diffusion of the interstitial B along the Σ5 (310)[001] symmetric tilt grain boundary in L12 Al3Sc by DFT (PBEsol) (remark: not checked against measurements) => defect formation energy at the boundary minus that of the same defect in bulk Al3Sc -1.01 eV